gaseous Sn(nBu)Cl2, name: butyldichlorotin; ωB97M-V without VV10//ωB97X-D3(BJ); dipole moment: 3.55 D
gaseous PH2(hmds), hmds: bis(trimethylsilyl)amido; PBE0-D3(BJ); dipole moment: 1.15 D; E(HOMO): -6.88 eV; calculated ΔE_HOMO-LUMO: 6.54 eV; vibrational zero-point energy: 650.0 kJ/mol; standard molar entropy at 298 K: 549 J/(mol K); harmonic wavenumber of the most intense infrared absorption: 938 cm-1
isolated system of one neutral vanadium atom and one neutral antimony atom, lowest state identified, negative values mean the antimony end is negative; scalar-relativistic r²SCAN; permanent dipole moment (PDM) at R = 2 Å: -3.48 D; permanent dipole moment (PDM) at R = 2.2 Å: -3.90 D; permanent dipole moment (PDM) at R = 2.4 Å: -4.05 D
gaseous As(NHtBu)3; PBE0-D3(BJ); dipole moment: 0.67 D; E(HOMO): -5.60 eV; calculated ΔE_HOMO-LUMO: 5.36 eV; vibrational zero-point energy: 1090.7 kJ/mol; standard molar entropy at 298 K: 621 J/(mol K); harmonic wavenumber of the most intense infrared absorption: 3118 cm-1
an isolated pair of neutral Rh and Pd atoms, lowest electronic state found, positive if the Pd end is positive; scalar-relativistic r²SCAN; permanent dipole moment (PDM) at R = 1.4 Å: -0.19 D; permanent dipole moment (PDM) at R = 1.5 Å: -0.21 D; permanent dipole moment (PDM) at R = 1.6 Å: -0.28 D; permanent dipole moment (PDM) at R = 1.8 Å: -0.28 D; permanent dipole moment (PDM) at R = 2 Å: -0.29 D; permanent dipole moment (PDM) at R = 2.2 Å: -0.32 D
gaseous Os2(C5HF6N2)2(CO)6 (C5HF6N2 has SMILES FC(F)(F)c1cc(C(F)(F)F)[n-]n1), from the crystal with space group P-421m, 2 formula units per primitive cell; rev-vdW-DF2; dipole moment: 1.15 D; lowest ω_harm: 17 cm-1; d_avg(Os–C): 1.921 angstrom; d_avg(Os–N): 2.137 angstrom; mean bridged Os-Os distance: 2.785 Å
isolated system of one neutral phosphorus atom and one neutral rhenium atom, lowest state identified, negative values mean the rhenium end is negative; scalar-relativistic r²SCAN; permanent dipole moment (PDM) at R = 0.6 Å: -1.51 D; permanent dipole moment (PDM) at R = 0.7 Å: 0.19 D; permanent dipole moment (PDM) at R = 0.8 Å: 0.67 D; permanent dipole moment (PDM) at R = 0.9 Å: 0.55 D; permanent dipole moment (PDM) at R = 1 Å: 1.36 D; permanent dipole moment (PDM) at R = 1.1 Å: 1.47 D
isolated system of one neutral lithium atom and one neutral rhenium atom, lowest state identified, negative values mean the rhenium end is negative; scalar-relativistic r²SCAN; permanent dipole moment (PDM) at R = 0.4 Å: 1.03 D; permanent dipole moment (PDM) at R = 0.45 Å: 1.20 D; permanent dipole moment (PDM) at R = 0.5 Å: 1.43 D; permanent dipole moment (PDM) at R = 0.6 Å: 1.79 D; permanent dipole moment (PDM) at R = 0.7 Å: 1.89 D; permanent dipole moment (PDM) at R = 0.8 Å: 1.86 D
gaseous Zn2(C10H24N3O)2(Me)2 (C10H24N3O has SMILES CN(C)CC([O-])(CN(C)C)CN(C)C), from the crystal with space group P21/c, 2 formula units per primitive cell; rev-vdW-DF2; dipole moment: 0.00 D; lowest ω_harm: 11 cm-1; d_avg(Zn–O): 2.042 angstrom; d_avg(Zn–C): 1.966 angstrom; d_avg(Zn–N): 2.227 angstrom
gaseous CH2CCHCCH; PBE0-D3(BJ); electric dipole moment: 0.78 D; HOMO energy (E_HOMO): -7.06 eV; calculated E_LUMO − E_HOMO: 6.25 eV; E_ZPE: 171.8 kJ/mol; standard molar entropy at 298 K: 301 J/(mol K)
gaseous Te(NH2)(NEtMe), name: amido(ethylmethylamido)tellurium; ωB97M-V without VV10//ωB97X-D3(BJ); dipole moment: 1.74 D
isolated system of one neutral fluorine atom and one neutral technetium atom, lowest state identified, negative values mean the technetium end is negative; scalar-relativistic r²SCAN; permanent dipole moment (PDM) at R = 0.5 Å: -2.33 D; permanent dipole moment (PDM) at R = 0.6 Å: -1.73 D; permanent dipole moment (PDM) at R = 0.7 Å: -2.42 D; permanent dipole moment (PDM) at R = 0.8 Å: -3.42 D; permanent dipole moment (PDM) at R = 0.9 Å: -3.97 D; permanent dipole moment (PDM) at R = 1 Å: -3.80 D
gaseous HfMe2; PBE0-D3(BJ); dipole moment: 0.01 D; E(HOMO): -4.83 eV; calculated ΔE_HOMO-LUMO: 3.38 eV; vibrational zero-point energy: 172.8 kJ/mol; standard molar entropy at 298 K: 336 J/(mol K); harmonic wavenumber of the most intense infrared absorption: 1150 cm-1
gaseous SiMe3Br, name: bromotrimethylsilane; ωB97M-V without VV10//ωB97X-D3(BJ); dipole moment: 2.38 D
gaseous SnCl2(CO), name: carbonyldichlorotin; ωB97M-V without VV10//ωB97X-D3(BJ); dipole moment: 3.43 D
gaseous SnCl4, name: tin tetrachloride; ωB97M-V without VV10//ωB97X-D3(BJ); dipole moment: 0.01 D
gaseous SiFClBr2, name: dibromochlorofluorosilane; ωB97M-V without VV10//ωB97X-D3(BJ); dipole moment: 0.66 D; mean static electronic polarizability ⟨α⟩: 11.6 Å3
an isolated pair of neutral K and Nb atoms, lowest electronic state found, positive if the Nb end is positive; scalar-relativistic r²SCAN; permanent dipole moment (PDM) at R = 0.6 Å: 1.02 D; permanent dipole moment (PDM) at R = 0.7 Å: 3.40 D; permanent dipole moment (PDM) at R = 0.8 Å: 2.26 D; permanent dipole moment (PDM) at R = 0.9 Å: 1.51 D; permanent dipole moment (PDM) at R = 1 Å: 0.82 D; permanent dipole moment (PDM) at R = 1.1 Å: 0.38 D
gaseous TaEtCl4; PBE0-D3(BJ); dipole moment: 1.70 D; E(HOMO): -8.38 eV; calculated ΔE_HOMO-LUMO: 5.21 eV; vibrational zero-point energy: 183.9 kJ/mol; standard molar entropy at 298 K: 447 J/(mol K); harmonic wavenumber of the most intense infrared absorption: 365 cm-1
gaseous Mo(tBu)F5, name: (tert-butyl)pentafluoromolybdenum; ωB97M-V without VV10//ωB97X-D3(BJ); dipole moment: 4.04 D
gaseous TaBr, name: tantalum monobromide; ωB97M-V without VV10//ωB97X-D3(BJ) (remark: a ground state's spin is unsure); dipole moment: 1.79 D
gaseous Si(OSiH3)3(OCH(CH3)2); ωB97X-D3(BJ); dipole moment: 1.75 D
isolated system of one neutral silicon atom and one neutral tellurium atom, lowest state identified, negative values mean the tellurium end is negative; scalar-relativistic r²SCAN; permanent dipole moment (PDM) at R = 1.2 Å: 2.29 D; permanent dipole moment (PDM) at R = 1.3 Å: 1.95 D; permanent dipole moment (PDM) at R = 1.4 Å: 1.70 D; permanent dipole moment (PDM) at R = 1.5 Å: 1.51 D; permanent dipole moment (PDM) at R = 1.6 Å: 1.33 D; permanent dipole moment (PDM) at R = 1.8 Å: 0.88 D
gaseous Cu(OMe)2, name: dimethoxocopper; ωB97M-V without VV10//ωB97X-D3(BJ); dipole moment: 0.01 D